{"compound": "rhombohedral Ni2NbScGe2", "space_group": "R3m", "method": "r2SCAN", "magnetic moment [μB/atom]": 0.00}
{"compound": "rhombohedral La6N5", "space_group": "R-3m", "method": "r2SCAN+rVV10", "magnetic moment [μB/atom]": 0.00}
{"compound": "orthorhombic ordered Rb1.5Na0.5Te", "space_group": "Pmn21", "method": "HSE06", "magnetic moment [μB/atom]": 0.00}
{"compound": "monoclinic CuGdKO3", "space_group": "C2/m", "method": "r2SCAN+U", "magnetic moment [μB/atom]": 0.00}
{"compound": "tetragonal Ga2Sc4O", "space_group": "I4/mmm", "method": "PBEsol", "magnetic moment [μB/atom]": 0.00}
{"compound": "tetragonal Al4W2Sc", "space_group": "I4/mmm", "method": "r2SCAN", "magnetic moment [μB/atom]": 0.00}
{"compound": "hexagonal TaLiO2", "space_group": "P63/mmc", "method": "r2SCANh", "magnetic moment [μB/atom]": 0.00}
{"compound": "orthorhombic AlZnSbTe", "space_group": "Pmn21", "method": "r2SCAN+rVV10", "magnetic moment [μB/atom]": 0.00}
{"compound": "LiTiSe2", "space_group": "P-3m1", "method": "LDA", "magnetic moment [μB/atom]": 0.00}
{"compound": "tetragonal Pt5HfP", "space_group": "P4/mmm", "method": "r2SCAN", "magnetic moment [μB/atom]": 0.00}
{"compound": "tetragonal SnTiO4", "space_group": "I41md", "method": "r2SCAN+rVV10", "magnetic moment [μB/atom]": 0.00}
{"compound": "monoclinic Pt5Rh2", "space_group": "C2/m", "method": "r2SCAN", "magnetic moment [μB/atom]": 0.57}
{"compound": "TlCu2O2", "space_group": "Imma", "method": "r2SCAN", "magnetic moment [μB/atom]": 0.00}
{"compound": "orthorhombic TaDy3O7", "space_group": "C2221", "method": "r2SCAN0", "remark": "4f moments left out", "magnetic moment [μB/atom]": 0.00}
{"compound": "hexagonal GaSr3", "space_group": "P63/m", "method": "r2SCAN", "magnetic moment [μB/atom]": 0.00}
{"compound": "orthorhombic MoCaO3", "method": "r2SCAN", "magnetic moment [μB/atom]": 0.00}